Calculated properties

Sr2Zn2InGa5 [C2, monoclinic]
functional: DFT-r2SCAN
average In nearest-neighbor distance: 2.711 angstrom
average Ga nearest-neighbor distance: 2.576 angstrom

In6Ga2NAs7 [P1]
functional: DFT-r2SCAN
average In nearest-neighbor distance: 2.494 angstrom